DFT results

Compound, Symmetry, System, Functional, Remark, Result
extra iridium atom in phosphosilicate glass with a 1:8 P-to-Si ratio, -, "charge -1, mean over cells' lowest sites", DFT (r2SCAN), the glass is a bond-switching model, QTAIM charge of Ir -0.41 e; total magnetization 0.0 Bohr magnetons
trigonal divanadium nitride, #162, "Ir diffusion via vacancies, on V's site, paired with a vacancy of V", DFT (r2SCAN), -, q_Bader(Ir) at the transition state -0.54 e; μ(Ir) at the transition state 0.03 Bohr magnetons; V_rel (saddle point) 2.1 Å3; closest Ir-N contact in the saddle-point configuration 2.02 Å; closest Ir-V contact in the saddle-point configuration 2.63 Å